Simulation summary

[DFT (r2SCAN)] BaOs2Si2 [Fddd]: ωp = 2.30 eV, √⟨v_F²⟩ = 4.05 ×10⁵ m/s, product of resistivity and mean free path = 40.2 ×10⁻¹⁶ Ω m², minimum plasma frequency = 1.87 eV, maximum Drude plasma frequency = 2.89 eV, ρ × λ (best axis) = 25.2 ×10⁻¹⁶ Ω m²
[DFT (r2SCAN)] Ge4 La3 Ni2 Rh2 [Immm]: ωp = 2.68 eV, √⟨v_F²⟩ = 3.11 ×10⁵ m/s, product of resistivity and mean free path = 23.6 ×10⁻¹⁶ Ω m², minimum plasma frequency = 2.33 eV, maximum Drude plasma frequency = 2.98 eV, ρ × λ (best axis) = 18.4 ×10⁻¹⁶ Ω m²
[DFT (r2SCAN)] Ir1 La2 Ni3 Sb4 [P-4m2]: ωp = 3.40 eV, √⟨v_F²⟩ = 4.40 ×10⁵ m/s, product of resistivity and mean free path = 20.7 ×10⁻¹⁶ Ω m², minimum plasma frequency = 2.83 eV, maximum Drude plasma frequency = 3.65 eV, ρ × λ (best axis) = 17.2 ×10⁻¹⁶ Ω m²
[DFT (r2SCAN)] Al1 B4 Cr1 [Immm]: ωp = 2.54 eV, √⟨v_F²⟩ = 3.76 ×10⁵ m/s, product of resistivity and mean free path = 31.8 ×10⁻¹⁶ Ω m², minimum plasma frequency = 1.80 eV, maximum Drude plasma frequency = 3.12 eV, ρ × λ (best axis) = 23.6 ×10⁻¹⁶ Ω m²
[DFT (r2SCAN)] Co1 Ge1 Mn1 [P3m1]: ωp = 3.54 eV, √⟨v_F²⟩ = 4.35 ×10⁵ m/s, product of resistivity and mean free path = 19.6 ×10⁻¹⁶ Ω m², minimum plasma frequency = 1.14 eV, maximum Drude plasma frequency = 4.26 eV, ρ × λ (best axis) = 13.8 ×10⁻¹⁶ Ω m²
[DFT (r2SCAN)] Ni3Ir [P63/mmc]: ωp = 5.21 eV, √⟨v_F²⟩ = 2.99 ×10⁵ m/s, product of resistivity and mean free path = 7.38 ×10⁻¹⁶ Ω m², minimum plasma frequency = 5.03 eV, maximum Drude plasma frequency = 5.55 eV, ρ × λ (best axis) = 6.23 ×10⁻¹⁶ Ω m²
[DFT (r2SCAN)] Cr4 Mo3 V2 [P-3m1]: ωp = 3.93 eV, √⟨v_F²⟩ = 3.88 ×10⁵ m/s, product of resistivity and mean free path = 14.5 ×10⁻¹⁶ Ω m², minimum plasma frequency = 3.55 eV, maximum Drude plasma frequency = 4.10 eV, ρ × λ (best axis) = 13.7 ×10⁻¹⁶ Ω m²
[DFT (r2SCAN)] Mo2 Si6 V1 [C222]: ωp = 1.93 eV, √⟨v_F²⟩ = 2.76 ×10⁵ m/s, product of resistivity and mean free path = 38.8 ×10⁻¹⁶ Ω m², minimum plasma frequency = 1.48 eV, maximum Drude plasma frequency = 2.56 eV, ρ × λ (best axis) = 22.4 ×10⁻¹⁶ Ω m²
[DFT (r2SCAN)] Sc6P2Te3S [C2/m]: ωp = 3.09 eV, √⟨v_F²⟩ = 4.11 ×10⁵ m/s, product of resistivity and mean free path = 22.4 ×10⁻¹⁶ Ω m², minimum plasma frequency = 1.91 eV, maximum Drude plasma frequency = 3.55 eV, ρ × λ (best axis) = 17.1 ×10⁻¹⁶ Ω m²
[DFT (r2SCAN)] Cu4 Sc1 Si4 Y2 [Immm]: ωp = 3.16 eV, √⟨v_F²⟩ = 5.67 ×10⁵ m/s, product of resistivity and mean free path = 29.9 ×10⁻¹⁶ Ω m², minimum plasma frequency = 2.37 eV, maximum Drude plasma frequency = 4.03 eV, ρ × λ (best axis) = 20.6 ×10⁻¹⁶ Ω m²
[DFT (r2SCAN)] LaRh3B2 [P6/mmm]: ωp = 4.98 eV, √⟨v_F²⟩ = 5.06 ×10⁵ m/s, product of resistivity and mean free path = 10.9 ×10⁻¹⁶ Ω m², minimum plasma frequency = 3.39 eV, maximum Drude plasma frequency = 7.16 eV, ρ × λ (best axis) = 5.53 ×10⁻¹⁶ Ω m²
[DFT (r2SCAN)] Ca1 Rh2 Sr2 [Immm]: ωp = 3.27 eV, √⟨v_F²⟩ = 5.04 ×10⁵ m/s, product of resistivity and mean free path = 24.9 ×10⁻¹⁶ Ω m², minimum plasma frequency = 2.79 eV, maximum Drude plasma frequency = 3.91 eV, ρ × λ (best axis) = 19.3 ×10⁻¹⁶ Ω m²
[r2SCAN+rVV10] Ca5 Te6 Y1 [C2/m]: ωp = 2.55 eV, √⟨v_F²⟩ = 5.72 ×10⁵ m/s, product of resistivity and mean free path = 44.1 ×10⁻¹⁶ Ω m², minimum plasma frequency = 2.44 eV, maximum Drude plasma frequency = 2.68 eV, ρ × λ (best axis) = 39.9 ×10⁻¹⁶ Ω m²
[DFT (r2SCAN)] Cu4 Zn3 [R-3]: ωp = 8.93 eV, √⟨v_F²⟩ = 12.2 ×10⁵ m/s, product of resistivity and mean free path = 7.75 ×10⁻¹⁶ Ω m², minimum plasma frequency = 8.87 eV, maximum Drude plasma frequency = 8.95 eV, ρ × λ (best axis) = 7.70 ×10⁻¹⁶ Ω m²
[DFT (r2SCAN)] Bi5 Ca3 Pd6 [Immm]: ωp = 3.47 eV, √⟨v_F²⟩ = 5.04 ×10⁵ m/s, product of resistivity and mean free path = 21.9 ×10⁻¹⁶ Ω m², minimum plasma frequency = 3.13 eV, maximum Drude plasma frequency = 3.87 eV, ρ × λ (best axis) = 17.3 ×10⁻¹⁶ Ω m²
[DFT (r2SCAN)] In1 Mn1 N1 Ni2 [P4/mmm]: ωp = 3.20 eV, √⟨v_F²⟩ = 3.16 ×10⁵ m/s, product of resistivity and mean free path = 16.3 ×10⁻¹⁶ Ω m², minimum plasma frequency = 3.18 eV, maximum Drude plasma frequency = 3.21 eV, ρ × λ (best axis) = 16.0 ×10⁻¹⁶ Ω m²
[DFT (r2SCAN)] CuTi4S8 [R-3m]: ωp = 2.06 eV, √⟨v_F²⟩ = 2.50 ×10⁵ m/s, product of resistivity and mean free path = 30.2 ×10⁻¹⁶ Ω m², minimum plasma frequency = 0.81 eV, maximum Drude plasma frequency = 2.46 eV, ρ × λ (best axis) = 21.5 ×10⁻¹⁶ Ω m²
[DFT (r2SCAN)] Mg8Sn4Bi [Pm-3m]: ωp = 4.90 eV, √⟨v_F²⟩ = 9.79 ×10⁵ m/s, product of resistivity and mean free path = 21.7 ×10⁻¹⁶ Ω m²
[DFT (r2SCAN)] Ba2Ni5Sn4 [C2/m]: ωp = 3.06 eV, √⟨v_F²⟩ = 3.67 ×10⁵ m/s, product of resistivity and mean free path = 20.9 ×10⁻¹⁶ Ω m², minimum plasma frequency = 2.00 eV, maximum Drude plasma frequency = 4.05 eV, ρ × λ (best axis) = 12.9 ×10⁻¹⁶ Ω m²
[DFT (r2SCAN)] Cu1 Fe3 [Cmmm]: ωp = 6.47 eV, √⟨v_F²⟩ = 6.42 ×10⁵ m/s, product of resistivity and mean free path = 9.29 ×10⁻¹⁶ Ω m², minimum plasma frequency = 5.77 eV, maximum Drude plasma frequency = 6.93 eV, ρ × λ (best axis) = 7.19 ×10⁻¹⁶ Ω m²
[DFT (r2SCAN)] ordered Ni3Sb0.5As0.5 [P4/mmm]: ωp = 3.66 eV, √⟨v_F²⟩ = 2.65 ×10⁵ m/s, product of resistivity and mean free path = 11.3 ×10⁻¹⁶ Ω m², minimum plasma frequency = 3.17 eV, maximum Drude plasma frequency = 3.88 eV, ρ × λ (best axis) = 10.2 ×10⁻¹⁶ Ω m²
[DFT (r2SCAN)] Ca2RhCu3Ga4 [P-4m2]: ωp = 4.88 eV, √⟨v_F²⟩ = 6.47 ×10⁵ m/s, product of resistivity and mean free path = 14.5 ×10⁻¹⁶ Ω m², minimum plasma frequency = 2.82 eV, maximum Drude plasma frequency = 5.64 eV, ρ × λ (best axis) = 10.9 ×10⁻¹⁶ Ω m²
[DFT (r2SCAN)] Ni4PtCu4 [I4/mmm]: ωp = 3.34 eV, √⟨v_F²⟩ = 2.47 ×10⁵ m/s, product of resistivity and mean free path = 13.5 ×10⁻¹⁶ Ω m², minimum plasma frequency = 3.10 eV, maximum Drude plasma frequency = 3.46 eV, ρ × λ (best axis) = 13.2 ×10⁻¹⁶ Ω m²
[DFT (r2SCAN)] Au3 Hf3 Ni2 [P-62m]: ωp = 3.81 eV, √⟨v_F²⟩ = 3.87 ×10⁵ m/s, product of resistivity and mean free path = 14.5 ×10⁻¹⁶ Ω m², minimum plasma frequency = 2.58 eV, maximum Drude plasma frequency = 5.50 eV, ρ × λ (best axis) = 7.92 ×10⁻¹⁶ Ω m²
[DFT (r2SCAN)] N5 Sc1 Zr4 [I4/m]: ωp = 7.05 eV, √⟨v_F²⟩ = 8.84 ×10⁵ m/s, product of resistivity and mean free path = 9.20 ×10⁻¹⁶ Ω m², minimum plasma frequency = 6.69 eV, maximum Drude plasma frequency = 7.72 eV, ρ × λ (best axis) = 7.89 ×10⁻¹⁶ Ω m²
[r2SCAN+rVV10] TlI2Br6 [C2/c]: ωp = 1.05 eV, √⟨v_F²⟩ = 2.21 ×10⁵ m/s, product of resistivity and mean free path = 105 ×10⁻¹⁶ Ω m², minimum plasma frequency = 0.18 eV, maximum Drude plasma frequency = 1.77 eV, ρ × λ (best axis) = 37.5 ×10⁻¹⁶ Ω m²
[DFT (r2SCAN)] As1 P2 Pd8 [Cm]: ωp = 3.47 eV, √⟨v_F²⟩ = 4.21 ×10⁵ m/s, product of resistivity and mean free path = 18.1 ×10⁻¹⁶ Ω m², minimum plasma frequency = 2.71 eV, maximum Drude plasma frequency = 3.93 eV, ρ × λ (best axis) = 15.1 ×10⁻¹⁶ Ω m²
[DFT (r2SCAN)] Ga1 Ru3 Y4 [P4/mmm]: ωp = 4.87 eV, √⟨v_F²⟩ = 5.70 ×10⁵ m/s, product of resistivity and mean free path = 12.5 ×10⁻¹⁶ Ω m², minimum plasma frequency = 4.74 eV, maximum Drude plasma frequency = 5.12 eV, ρ × λ (best axis) = 11.9 ×10⁻¹⁶ Ω m²
[DFT (r2SCAN)] Ba2Pd4CuGe3 [P-4m2]: ωp = 4.32 eV, √⟨v_F²⟩ = 5.40 ×10⁵ m/s, product of resistivity and mean free path = 14.6 ×10⁻¹⁶ Ω m², minimum plasma frequency = 2.93 eV, maximum Drude plasma frequency = 4.86 eV, ρ × λ (best axis) = 11.4 ×10⁻¹⁶ Ω m²
[DFT (r2SCAN)] Pd5 Te2 [C2/m]: ωp = 4.02 eV, √⟨v_F²⟩ = 4.53 ×10⁵ m/s, product of resistivity and mean free path = 14.8 ×10⁻¹⁶ Ω m², minimum plasma frequency = 3.03 eV, maximum Drude plasma frequency = 4.54 eV, ρ × λ (best axis) = 12.3 ×10⁻¹⁶ Ω m²
[DFT (r2SCAN)] B2 Fe1 Ta1 [Pnma]: ωp = 2.22 eV, √⟨v_F²⟩ = 3.22 ×10⁵ m/s, product of resistivity and mean free path = 34.1 ×10⁻¹⁶ Ω m², minimum plasma frequency = 2.13 eV, maximum Drude plasma frequency = 2.31 eV, ρ × λ (best axis) = 30.7 ×10⁻¹⁶ Ω m²
[DFT (r2SCAN)] Au1 Cu1 Si2 Sr1 [I-4m2]: ωp = 5.56 eV, √⟨v_F²⟩ = 8.62 ×10⁵ m/s, product of resistivity and mean free path = 13.9 ×10⁻¹⁶ Ω m², minimum plasma frequency = 5.26 eV, maximum Drude plasma frequency = 6.11 eV, ρ × λ (best axis) = 11.6 ×10⁻¹⁶ Ω m²